Q: What does DFT-PBE give for TbCr4In8 (Fmm2)?
A: The volume is 21.6 Å³ per atom.

Task: estimate the EAM (force field) result for FePt2Ni9 (P4/mmm) (-1% uniaxial strain along [001]).
Answer: volume 11.3 Å³ per atom